DFT results

Calculations on a (311) slab of PtAg3 in Pm-3m (7.3 Å thin film) with r²SCAN+D3(BJ)-ATM+SOC (remark: doubtful: it includes the strain energy of another functional's geometry) yield a surface energy of 1.56 J/m2. With optB86b-vdW, we obtain for a 2D form of Hf2ZrS3Se3 in P31m (1-layer) (remark: doubtful: it includes the strain energy of another functional's geometry) an energy of formation of -1.46 eV/atom.